MoO2 [Pbcn]
functional: OFR2
remark: doubtful: it includes the strain energy of another functional's geometry
relative energy E_rel (reference: Pa-3 structure): -211.5 meV per atom

tetragonal carbon dioxide [P4_2/mnm]
functional: r2SCAN+D3(BJ)-ATM
relative energy E_rel (reference: Pa-3 structure): 8.70 meV per atom

P [Pm-3m]
functional: LDA
remark: doubtful: it includes the strain energy of another functional's geometry
relative energy E_rel (reference: Pa-3 structure): -1097 meV per atom

stishovite (SiO2) [P42/mnm]
functional: GGA-PBEsol
relative energy E_rel (reference: Pa-3 structure): -349.7 meV per atom